First-principles data

1. gaseous V(NtBu)I3, name: (tert-butylimido)triiodovanadium: ωB97M-V//ωB97X-D3(BJ) change in the cation's energy on relaxing from the neutral's geometry -0.19 eV, change in the anion's energy on relaxing from the neutral's geometry -0.50 eV
2. gaseous SbCl3(OMe2), name: trichloro(dimethyl ether)antimony: ωB97M-V//ωB97X-D3(BJ) change in the cation's energy on relaxing from the neutral's geometry -0.63 eV, change in the anion's energy on relaxing from the neutral's geometry (the anion is in loosely held pieces) -1.60 eV
3. gaseous BMe2(CH2Ph), name: (benzyl)dimethylborane: ωB97M-V//ωB97X-D3(BJ) change in the cation's energy on relaxing from the neutral's geometry -0.25 eV
4. gaseous Hf(NHtBu)(OMe)3, name: (tert-butylamido)trimethoxohafnium: ωB97M-V//ωB97X-D3(BJ) change in the cation's energy on relaxing from the neutral's geometry -0.59 eV
5. gaseous Ga(NH2)(NHtBu)2, name: amidobis(tert-butylamido)gallium: ωB97M-V//ωB97X-D3(BJ) change in the cation's energy on relaxing from the neutral's geometry -0.46 eV
6. gaseous BMe2(OPh), name: dimethyl(phenoxy)borane: ωB97M-V//ωB97X-D3(BJ) change in the cation's energy on relaxing from the neutral's geometry -0.47 eV
7. gaseous TeH(hmds), name: (bis(trimethylsilyl)amido)hydridotellurium: ωB97M-V//ωB97X-D3(BJ) change in the cation's energy on relaxing from the neutral's geometry -0.77 eV
8. gaseous ScEt2(OH), name: diethyl(hydroxo)scandium: ωB97M-V//ωB97X-D3(BJ) change in the cation's energy on relaxing from the neutral's geometry -0.74 eV